DFT results

revPBE run on NiRu₂Zn (space group P4/mmm, No. 123) finished: lowest optical phonon at the zone centre (negative if imaginary) = 118.0 cm⁻¹